crystal  case  theory  remark  result
non-crystalline SiO2 with 4.1 surface OH groups per square nanometer  reaction O-[C3H9Si]* + SiH(NMe2)3 → O-SiH(NMe2)2* + [C3H9Si]NMe2 (SiH(NMe2)3 = tris(dimethylamino)silane) at a full inhibitor layer of (dimethylamino)trimethylsilane (bound by SiMe3(NMe2) + H* → SiC3H9* + C2H7N; 2.8 per nm²), less one molecule per cell,, surface cell area 1.45 nm², p = 10 Pa  transition-state theory on ωB97M-V//r2SCAN+rVV10  not checked against measurements; one patch of a glass that a learned potential made; the slab has a lower form; with estimated vibrations  base-10 logarithm of the per-site net rate in s⁻¹ at 150 °C, assuming no competing reactions -21.3; base-10 logarithm of the per-site net rate in s⁻¹ at 250 °C, assuming no competing reactions -17.8; base-10 logarithm of the per-site net rate in s⁻¹ at 350 °C, assuming no competing reactions -15.4
model of the native oxide film on cobalt, wurtzite CoO(0001) with bridging OH at a surface density of 5.7 nm⁻²  reaction [C2H3O2]* + Hf(NMe2)4 → NMe2* + [C2H3O2]Hf(NMe2)3* (Hf(NMe2)4 = tetrakis(dimethylamido)hafnium) at a full inhibitor layer of acetic acid (bound by AcOH + OH* → C2H3O2* + H2O; 5.7 per nm²), surface cell area 1.40 nm², p = 10 Pa  transition-state theory on rev-vdW-DF2//r2SCAN+rVV10  not checked against measurements; an unconfirmed saddle; the product can fall back, so it assumes a further step that takes 1 s; this method nearly closes the oxide's gap; with estimated vibrations  base-10 logarithm of the per-site net rate in s⁻¹ at 150 °C, assuming no competing reactions -22.6; base-10 logarithm of the per-site net rate in s⁻¹ at 250 °C, assuming no competing reactions -21.7; base-10 logarithm of the per-site net rate in s⁻¹ at 350 °C, assuming no competing reactions -21.2
TiN(100) (clean surface)  reaction benzaldehyde → C7H6O* (in which its C bonds to the surface's N), surface cell area 1.16 nm², p = 10 Pa  transition-state theory on optB88-vdW//r2SCAN+rVV10  r2SCAN+rVV10 missed its lab check on sticking probabilities; the product can fall back, so it assumes a further step that takes 1 s  base-10 logarithm of the per-site net rate in s⁻¹ at 150 °C, assuming no competing reactions -10.6; base-10 logarithm of the per-site net rate in s⁻¹ at 250 °C, assuming no competing reactions -8.5; base-10 logarithm of the per-site net rate in s⁻¹ at 350 °C, assuming no competing reactions -7.2; base-10 logarithm of the per-site net rate in s⁻¹ at 450 °C, assuming no competing reactions -7.0
bare (110) face of tungsten  reaction MoOCl4 → MoOCl3* + Cl* at a full inhibitor layer of aniline (bound by aniline → C6H6N* + ½ H2; 2.0 per nm²), less one molecule per cell,, surface cell area 1.48 nm², p = 10 Pa  transition-state theory on optB88-vdW//r2SCAN+rVV10  not checked against measurements; the product can fall back, so it assumes a further step that takes 1 s; with estimated vibrations  base-10 logarithm of the per-site net rate in s⁻¹ at 250 °C, assuming no competing reactions 3.7; base-10 logarithm of the per-site net rate in s⁻¹ at 400 °C, assuming no competing reactions 3.0; base-10 logarithm of the per-site net rate in s⁻¹ at 550 °C, assuming no competing reactions 2.5
Cu2O(100) with 5.6 bridging OH per nm² (a model of copper's native oxide)  reaction O-H* + Ru(C6H6)(chd) → O-Ru(chd)(C6H6·H)* (Ru(C6H6)(chd) = (benzene)(1,3-cyclohexadiene)ruthenium), 1.43 nm² cell, gas at 10 Pa  transition-state theory on HSE06-D3(BJ)//r2SCAN+rVV10  r2SCAN+rVV10 missed its lab check on sticking probabilities; a lower path may exist; the product can fall back, so it assumes a further step that takes 1 s; with estimated vibrations  base-10 logarithm of the per-site net rate in s⁻¹ at 150 °C, assuming no competing reactions -19.6; base-10 logarithm of the per-site net rate in s⁻¹ at 250 °C, assuming no competing reactions -18.4; base-10 logarithm of the per-site net rate in s⁻¹ at 350 °C, assuming no competing reactions -17.6; base-10 logarithm of the per-site net rate in s⁻¹ at 450 °C, assuming no competing reactions -17.0
amorphous HfO2 with 6.7 OH per nm²  reaction O-H* + Hf(OtBu)4 → O-Hf(OtBu)3* + tBuOH (Hf(OtBu)4 = tetrakis(tert-butoxo)hafnium) at a full inhibitor layer of trimethoxy(propyl)silane (bound by Si(nPr)(OMe)3 + H* → SiC5H13O2* + CH4O; 2.5 per nm²), less one molecule per cell,, 1.19 nm² cell, gas at 10 Pa  transition-state theory on ωB97M-V//r2SCAN+rVV10  not checked against measurements; crowded by its periodic images; from a constrained structure, not a true saddle; one patch of a glass that a learned potential made; the top may be a constrained point on the way into the layer; with estimated vibrations  base-10 logarithm of the per-site net rate in s⁻¹ at 150 °C, assuming no competing reactions -5.0; base-10 logarithm of the per-site net rate in s⁻¹ at 250 °C, assuming no competing reactions -5.7; base-10 logarithm of the per-site net rate in s⁻¹ at 350 °C, assuming no competing reactions -6.1
amorphous Si3N4 with surface densities of 4.3 NH2 and 4.3 NH per nm²  reaction [C5HF6O2]* + Hf(NMe2)4 → NMe2* + [C5HF6O2]Hf(NMe2)3 (Hf(NMe2)4 = tetrakis(dimethylamido)hafnium) at a full inhibitor layer of hexafluoroacetylacetone (enol) (bound by Hhfac + NH2* → C5HO2F6* + NH3; 1.7 per nm²), less one molecule per cell,, surface cell area 1.16 nm², p = 10 Pa  transition-state theory on r2SCAN+rVV10  not checked against measurements; from a constrained structure, not a true saddle; its edge-sharing tetrahedra may be unusually reactive; one patch of a glass that a learned potential made; the slab has a lower form; with estimated vibrations  base-10 logarithm of the per-site net rate in s⁻¹ at 150 °C, assuming no competing reactions -22.1; base-10 logarithm of the per-site net rate in s⁻¹ at 250 °C, assuming no competing reactions -18.8; base-10 logarithm of the per-site net rate in s⁻¹ at 350 °C, assuming no competing reactions -16.5
bare (110) face of molybdenum  reaction [CH3S]* + Mo(CO)6 → [CH3S]Mo(CO)5* + CO at a full inhibitor layer of methanethiol (bound by MeSH → CH3S* + ½ H2; 7.8 per nm²), surface cell area 1.54 nm², p = 10 Pa  transition-state theory on r2SCAN+rVV10  not checked against measurements; a product has no bond to the surface, and might desorb; from a constrained structure, not a true saddle; with estimated vibrations  base-10 logarithm of the per-site net rate in s⁻¹ at 150 °C, assuming no competing reactions -24.1; base-10 logarithm of the per-site net rate in s⁻¹ at 250 °C, assuming no competing reactions -20.2; base-10 logarithm of the per-site net rate in s⁻¹ at 350 °C, assuming no competing reactions -17.5